Simulation summary

LiAgTeBr6 (R3, No. 146) by optB88-vdW -> energy of mixing from Ag2TeBr6 and Li2TeBr6 in the R-3 structure 3.626 meV/atom